Calculated properties

Q: What does DFT-r2SCAN give for BiCuZrS4 (bismuth copper zirconium sulfide) (Imma, no. 74)?
A: The Bi 6s electron count per atom (filled states) is 2.0, the occupied Bi 6s band centre relative to the VBM is -10.18 eV, the Bi 6p electron count per atom (filled states) is 2.1, the Cu 3d electron count per atom (filled states) is 9.7, the occupied Cu 3d band centre relative to the VBM is -1.51 eV and the Zr 4d electron count per atom (filled states) is 2.6.

Q: What does DFT-r2SCAN give for K3Hg2CdF9 (potassium mercury cadmium fluoride) (P-3m1, no. 164)?
A: The F 2p electron count per atom (filled states) is 5.8 and the occupied F 2p band centre relative to the VBM is -2.81 eV.

Q: What does r²SCAN+U give for Cu3AuF8 (P-1)?
A: The Cu 3d electron count per atom (filled states) is 9.1, the occupied Cu 3d band centre relative to the VBM is -4.02 eV, the Au 5d electron count per atom (filled states) is 9.1, the occupied Au 5d band centre relative to the VBM is -2.39 eV, the F 2p electron count per atom (filled states) is 5.7 and the occupied F 2p band centre relative to the VBM is -4.38 eV.

Q: What does DFT-r2SCAN give for SrCdAsH (P6_3mc, no. 186)?
A: The H 1s electron count per atom (filled states) is 1.6 and the occupied H 1s band centre relative to the VBM is -3.54 eV.

Q: What does r²SCAN+rVV10 give for In3AlSb4 (indium aluminum antimonide) (I-42m, no. 121)?
A: The Sb 5p electron count per atom (filled states) is 3.5 and the occupied Sb 5p band centre relative to the VBM is -2.54 eV.

Q: What does DFT-r2SCAN give for SrAg2SiF8 (P2/m, no. 10)?
A: The Ag 4d electron count per atom (filled states) is 9.9, the occupied Ag 4d band centre relative to the VBM is -1.06 eV, the Si 3p electron count per atom (filled states) is 0.6, the occupied Si 3p band centre relative to the VBM is -6.97 eV, the F 2p electron count per atom (filled states) is 5.7 and the occupied F 2p band centre relative to the VBM is -4.37 eV.

Q: What does DFT-r2SCAN give for Rb2YF5 (rubidium yttrium fluoride) (Pnma, no. 62)?
A: The Rb 4p electron count per atom (filled states) is 6.0, the occupied Rb 4p band centre relative to the VBM is -6.70 eV, the Y 4d electron count per atom (filled states) is 1.0, the occupied Y 4d band centre relative to the VBM is -1.69 eV, the F 2p electron count per atom (filled states) is 5.7 and the occupied F 2p band centre relative to the VBM is -0.90 eV.

Task: estimate the DFT-r2SCAN result for LaMg3Pt2 (Immm).
Answer: La 5d electron count per atom (filled states) 2.5, barycentre of the filled part of the La 5d band referenced to the Fermi energy -2.58 eV, La 4f electron count per atom (filled states) 0.2, barycentre of the filled part of the La 4f band referenced to the Fermi energy -2.26 eV, Pt 5d electron count per atom (filled states) 9.3 and barycentre of the filled part of the Pt 5d band referenced to the Fermi energy -3.37 eV

Q: What does r²SCAN+rVV10 give for C4H6N6O5 (P2_1, no. 4)?
A: The C 2p electron count per atom (filled states) is 2.4, the occupied C 2p band centre relative to the VBM is -5.63 eV, the H 1s electron count per atom (filled states) is 0.6, the occupied H 1s band centre relative to the VBM is -5.46 eV, the O 2p electron count per atom (filled states) is 4.4 and the occupied O 2p band centre relative to the VBM is -3.25 eV.

Task: estimate the r²SCAN+U result for YCu3Pt4O12 (Im-3).
Answer: Y 4d electron count per atom (filled states) 1.1, barycentre of the filled part of the Y 4d band referenced to the Fermi energy -5.13 eV, Cu 3d electron count per atom (filled states) 9.3, barycentre of the filled part of the Cu 3d band referenced to the Fermi energy -4.62 eV, Pt 5d electron count per atom (filled states) 7.7 and barycentre of the filled part of the Pt 5d band referenced to the Fermi energy -4.96 eV

Task: estimate the DFT-r2SCAN result for La2Ir5Ge3 (lanthanum iridium germanide) (Ibam, no. 72).
Answer: La 5d electron count per atom (filled states) 2.1, barycentre of the filled part of the La 5d band referenced to the Fermi energy -3.03 eV, La 4f electron count per atom (filled states) 0.2, barycentre of the filled part of the La 4f band referenced to the Fermi energy -2.07 eV, Ir 5d electron count per atom (filled states) 8.0 and barycentre of the filled part of the Ir 5d band referenced to the Fermi energy -2.96 eV

Task: estimate the DFT-r2SCAN result for intermetallic Pd12AgBi3 (P4/mmm, no. 123).
Answer: Bi 6p electron count per atom (filled states) 2.9 and barycentre of the filled part of the Bi 6p band referenced to the Fermi energy -4.62 eV

Q: What does DFT-r2SCAN give for ScAs (scandium arsenide) (P6_3/mmc, no. 194)?
A: The Sc 3d electron count per atom (filled states) is 1.7, the As 4s electron count per atom (filled states) is 1.6, the barycentre of the filled part of the As 4s band referenced to the Fermi energy is -10.67 eV, the As 4p electron count per atom (filled states) is 4.1 and the barycentre of the filled part of the As 4p band referenced to the Fermi energy is -2.61 eV.

Q: What does DFT-r2SCAN give for KBa2Nb3O10 (potassium barium niobium oxide) (P4/mmm, no. 123)?
A: The K 3p electron count per atom (filled states) is 6.0, the occupied K 3p band centre relative to the VBM is -12.30 eV, the Ba 5p electron count per atom (filled states) is 5.9, the occupied Ba 5p band centre relative to the VBM is -10.14 eV, the Nb 4d electron count per atom (filled states) is 2.6 and the occupied Nb 4d band centre relative to the VBM is -3.44 eV.

Q: What does r²SCAN+U give for CuCr2PuO8 (copper chromium plutonium oxide) (Cmmm, no. 65)?
A: The Pu 5f electron count per atom (filled states) is 4.7, the barycentre of the filled part of the Pu 5f band referenced to the Fermi energy is -2.38 eV, the O 2p electron count per atom (filled states) is 4.7 and the barycentre of the filled part of the O 2p band referenced to the Fermi energy is -3.71 eV.

Task: estimate the DFT-r2SCAN result for Ti4NbGa3 (I4/mcm).
Answer: Ga 4p electron count per atom (filled states) 2.6 and barycentre of the filled part of the Ga 4p band referenced to the Fermi energy -2.48 eV